Q: What does DFT (PBEsol) give for Ni-site Pd (site 2 of 3) in orthorhombic Fe3Ni5 in No. 65 (1 out of 20)?
A: The lattice parameter a is 7.033 angstrom, the b is 7.060 angstrom, the cell length c is 3.501 angstrom, the doped-site bond distance d_avg, averaged over the 12 nearest neighbours is 2.533 angstrom and the change in cell volume per atom is 1.467 %.